a shorted capacitor of wurtzite GaN (0001) between N-ended ZrN(111) electrodes, 8 cation planes thick, rock-salt ZrN strained to fit the film, abrupt single-domain model
functional: r2SCAN+rVV10
remark: not checked against measurements; carriers spilled into the film in r2SCAN+rVV10, so barriers and fields reflect a pinned band edge, not the interface
polarisation along the film normal at mid-thickness as a proportion of its bulk value: 102 %

t-phase (P42/nmc) Hf0.5Zr0.5O2(100) capacitor with shorted top and bottom Mo(110) electrodes, 8 cation planes thick, ordered alloy, clamped to the polar phase's lattice, pseudocubic indices, fourfold axis in the plane along the polar phase's long axis, bcc Mo strained to fit the film, abrupt single-domain model
functional: r2SCAN+rVV10
remark: the same calculation in HSE06 missed its lab check
mean of the top- and bottom-electrode barrier heights for electrons: 1.15 eV
hole Schottky barrier φp (top and bottom interface average): 3.65 eV

amorphous Si3N4 with 4.3×10¹⁴ cm⁻² NH2 and 4.3×10¹⁴ cm⁻² NH, reaction [C4H11N]* + HfCl4 → [C4H11N]·HfCl4 at a full inhibitor layer of butylamine (bound by BuNH2 → C4H11N*; 1.7 per nm²), less one molecule per cell,, in-plane cell area 1.16 nm², pressure of the gas 10 Pa
functional: transition-state theory on ωB97M-V//r2SCAN+rVV10
remark: not checked against measurements; its edge-sharing tetrahedra may be unusually reactive; one patch of a glass that a learned potential made; the reference layer relaxed to a lower form; the slab has a lower form; with estimated vibrations
log10 of net reaction events per site per second at 150 °C, disregarding competing reactions: -22.1
log10 of net reaction events per site per second at 250 °C, disregarding competing reactions: -13.9
log10 of net reaction events per site per second at 350 °C, disregarding competing reactions: -8.3

reaction cyclo[CH(SiCl2)CHCHCHCH]* → cyclo[CH(SiCl)CHCHCHCH]* + Cl* on Si-terminated TiSi(210) (axes b < c < a)
functional: harmonic transition-state theory on rev-vdW-DF2
remark: this method missed its lab check on barriers
log10 of the forward rate coefficient in s⁻¹ at 200 °C: 11.8
log10 of the forward rate coefficient in s⁻¹ at 300 °C: 12.0
log10 of the forward rate coefficient in s⁻¹ at 400 °C: 12.1
base-10 logarithm of the per-site reverse rate constant in s⁻¹ at 300 °C and unit coverages: 11.1

one Ru adatom on 0.25 ML I/Rh(111)
functional: PBEsol
remark: not checked against measurements; the adatom is metastable, as it's lower once it enters or rearranges the surface; functionals disagree on its spin; the added element's arrangement is assumed
minimum activation energy for surface diffusion by hopping: 0.217 eV

gaseous n-C3F7OCF=CF2, name: perfluoro(propyl vinyl ether)
functional: binary-encounter-Bethe (BEB) theory on Hartree-Fock orbitals with an ωB97M-V threshold
total electron-impact ionization cross section at the peak: 16.6 Å²

quartz (SiO2) (P3_221), F-on-O substitution next to a P-on-Si substitution, charge -1, spin 1/2, about C1 symmetry, nucleus: O with 2 Si at 1.59 to 1.71 Å, 2.98 Å from the atom with the most spin
functional: DD-PBE0 on HSE06 geometries
remark: this charge is never the stable one
¹⁷O A_iso: -57.5 MHz
anisotropic ¹⁷O hyperfine coupling constant b (A∥ = a + 2b): -3.13 MHz
¹⁷O CQ: -5.75 MHz
Voronoi spin population of the atom: 0.027 electrons

cubic Al3Sc (Pm-3m), Ti substituting for Sc at the (111) antiphase boundary, R = 1/2[1-10]
functional: r2SCAN
remark: not checked against measurements; the reference site may not be converged
E_seg at the site nearest the fault plane, negative for binding: -0.256 eV
change in fault energy per 1% of sites, estimated for a dilute random solid solution: -2.6 mJ/m²

amorphous HfF4, reaction Hf* + 4 F* + SiCl4(g) → Hf vacancy + HfF3Cl(g) + SiFCl3(g) at a top Hf atom (originally bonded to 6 F), 1.39 nm² cell
functional: HSE06-D3(BJ)//r2SCAN+rVV10
remark: r2SCAN+rVV10 missed its lab check on which materials etch; one site of one small amorphous model
energy change of the overall reaction per etched atom: 2.41 eV

the aqueous cleavage of the Ta-O bond of TaO(OH)2-OTaO(OH)2 (a cluster model of Ta2O5) by OH⁻, 3 further explicit waters, etchant at 1 mol/L, hydrolysis
functional: r2SCAN-D4/SMD//B3LYP-D4
remark: this method missed its lab check; includes the metal's uptake of water; the metal may hold too few waters; forms with a further bridge, which can be much lower, were left out
ΔGRC relative to isolated reactants (T = 25 °C): -118.6 kJ mol⁻¹
ΔG‡ (Ta–O cleavage, 25 °C, vs. separated reactants): -48.0 kJ mol⁻¹
G(product complex) − G(separated reactants) at 25 °C: -63.8 kJ mol⁻¹

SiMe2(NMe2)2 adsorbed on bare Cu2O(111), coverage 0.81 per nm², intact
functional: r2SCAN+rVV10
remark: the surface is metastable, as it has a lower form
d_min(N_ads-Cu_surf): 1.97 angstrom
largest Δd(Si-N) on adsorption: 0.108 angstrom
largest Δd(C-N) on adsorption: 0.050 angstrom
largest Δd(Si-C) on adsorption: -0.019 angstrom

h-ZrRuP (P-62m), r2SCAN structure
functional: HSE06 + Boltzmann transport with a constant mean free path
remark: the same calculation in r2SCAN missed its lab check; so anisotropic that a polycrystal's value can lie far from the mean
single-band carrier concentration at 295 K from the absolute value of the mean RH: 1.25 ×10²² cm⁻³
Hall mobility μH at 295 K per nanometer of mean free path: 2.67 cm²/(V s)

CH3OH* decomposition to CH3* + OH* on an Si-terminated MnP-type RhSi(011) slab with axes labelled so that b < a < c
functional: harmonic transition-state theory on optB88-vdW//rev-vdW-DF2
remark: the same calculation in rev-vdW-DF2 missed its lab check on barriers; a structure isn't fully relaxed
log10 of the forward rate coefficient in s⁻¹ at 200 °C: 3.5
log10 of the forward rate coefficient in s⁻¹ at 300 °C: 5.2
log10 of the forward rate coefficient in s⁻¹ at 400 °C: 6.4
base-10 logarithm of the per-site reverse rate constant in s⁻¹ at 300 °C and unit coverages: -11.3
log10 of the fraction of gas-phase collisions with the surface that lead to reaction at 300 °C: -3.6

gas-phase reaction Ru(acac)3 → Ru(acac)2 + acac, acac: acetylacetonate
functional: a collision-limit estimate on ωB97M(2)//PBE0-D3(BJ) with Lindemann falloff
remark: not checked against measurements
log10 of the upper limit to the rate constant in s⁻¹ at 300 °C in 100 Pa of N2: -9.5

surface-bound CH on the (321) facet of molybdenum, supercell area of 1.11 nm²
functional: r2SCAN+rVV10//rev-vdW-DF2
remark: the surface itself rearranges; at best metastable in rev-vdW-DF2
E_form per adsorbate (mean, 11.7 nm⁻², reference states CH4(g), H2(g)): 0.70 eV

Si (Fd-3m), ordered Ge-for-Si substitution (1 per 16 Si sites), cell formula Si15Ge, SG F-43m, charge 0, shear plane (111), shear direction [11-2], other σij = 0
functional: r2SCAN
ε⊥ (normal to the slip plane) at shear strain γ = 21%: 0.1 %
ε⊥ (normal to the slip plane) at shear strain γ = 24.5%: 0.0 %
ε⊥ (normal to the slip plane) at shear strain γ = 28%: -0.3 %
ε⊥ (normal to the slip plane) at shear strain γ = 31.5%: -0.6 %
ε⊥ (normal to the slip plane) at shear strain γ = 33.2%: -0.8 %
ε⊥ (normal to the slip plane) at shear strain γ = 34.1%: -0.9 %

reaction AlH(Me-amd)* → AlH* + Me-amd* on Al-terminated θ-CuAl2(001), Me-amd: N,N'-dimethylacetamidinate
functional: harmonic transition-state theory on r2SCAN+rVV10//rev-vdW-DF2
remark: the same calculation in rev-vdW-DF2 missed its lab check on barriers
log10 of the forward rate coefficient in s⁻¹ at 200 °C: 8.5
log10 of the forward rate coefficient in s⁻¹ at 300 °C: 9.5
log10 of the forward rate coefficient in s⁻¹ at 400 °C: 10.3
base-10 logarithm of the per-site reverse rate constant in s⁻¹ at 300 °C and unit coverages: 8.1

amorphous Ga-Zn-O with Ga:Zn = 1:1, O atom (bonded to 2 Ga and 1 Zn; 3.28 Å from the defect) at an O vacancy holding one H (charge +1; as H on metal; the missing O was bonded to 2 Ga and 2 Zn; nearest metals Zn at 1.6 Å, Zn at 1.9 Å, Ga at 3.1 Å, Zn at 3.1 Å and Ga at 3.2 Å)
functional: HSE06 on r2SCAN geometries
remark: such values missed their lab check; a learned potential made the glass; includes a lasting rearrangement of the glass
C_Q(¹⁷O): 6.82 MHz

alpha-quartz GeO2, N-on-O substitution, charge 0, spin 1/2, about C1 symmetry, nucleus: O with 2 Ge at 1.74 Å, 2.85 Å from the atom with the most spin
functional: DD-PBE0 on HSE06 geometries
¹⁷O A_iso: -2.96 MHz
anisotropic ¹⁷O hyperfine coupling constant b (A∥ = a + 2b): -0.94 MHz
¹⁷O CQ: -7.61 MHz
Voronoi spin population of the atom: 0.003 electrons

Ga dangling bond (backed by three N) with added H near the interface of SiO2 on the polar faces of GaN, SiO2/GaN interface 1, gallium-polar (0001) orientation of the GaN, 0.7 Å into the GaN
functional: HSE06
remark: one site in one model; the passivant doesn't stay bonded at the defect; the defect moves or rebonds away from this site; this method missed its lab check
isotropic part of the 69Ga hyperfine tensor at the atom with the largest spin, charge state +1: 2113.9 MHz

2×1-reconstructed Si0.5Ge0.5(100) surface, one H per dimer atom, after 6.5 H per square nanometre are replaced by Br, 1.23 nm² supercell
functional: r2SCAN+rVV10
remark: one random arrangement of the alloy
initial mean Bader charge of surface Si later bonded to 1 added Br: 0.86 e
mean Bader charge of surface Si bonded to 1 added Br, after modification: 0.84 e
initial average length of the back bonds to germanium and silicon left intact by the modification, for surface silicon that binds 1 of the introduced bromine atoms: 2.398 angstrom
average length of intact back bonds to Ge and Si after modification, for surface Si bonded to 1 added Br: 2.399 angstrom

monoclinic HfO2, S-on-O substitution, mean over directions, uncharged defects at 1×10^20 cm^-3, S relaxed away from the 3-coordinated O lattice site
functional: PBEsol (partly with r2SCAN force constants) + T-matrix and Boltzmann transport
remark: the same calculation in r2SCAN missed its lab check; the host's anharmonic force constants fit less well than usual
lattice thermal conductivity reduction at 300 K: 15 %
additional thermal resistivity at 300 K: 13 m K/kW

gas-phase reaction Te(SMe)2 → Te(SMe) + SMe
functional: a collision-limit estimate on r2SCAN-D4//PBE0-D3(BJ)
remark: not checked against measurements
common logarithm of an upper bound on the high-pressure-limit rate constant in s⁻¹ at 200 °C: -3.4
common logarithm of an upper bound on the high-pressure-limit rate constant in s⁻¹ at 300 °C: 0.5
common logarithm of an upper bound on the high-pressure-limit rate constant in s⁻¹ at 400 °C: 3.2

H-terminated Si(001)-(2×1) except at the reaction site, reaction Si2H6(g) → SiH3* + SiH3* (dissociative adsorption; SiH3 goes to the Si atom and SiH3 to the C atom) at the two atoms of one dimer (bare Si and bare C), 2.36 nm² supercell
functional: transition-state theory on r2SCAN+rVV10
remark: this method missed its lab check on barriers
log10 of the surface reaction rate constant in s⁻¹, starting from the adsorbed state, at 800 °C: 9.7
log10 of the surface reaction rate constant in s⁻¹, starting from the adsorbed state, at 1000 °C: 10.0